DFT results

[PBEsol] orthorhombic Ti2Rh2Co3Ni in Fmmm, no. 69, +2.4% uniaxial deformation along [001], cell otherwise fixed: density of states within about 0.2 eV of the Fermi level = 1.183 states/eV per atom, energy relative to the unstrained cell = 7.487 meV/atom, uniaxial stress, positive in tension = 7.899 GPa
[HSE06] rhombohedral Mg2Pd3In in R-3m, no. 166: calculated band gap = 0.00 eV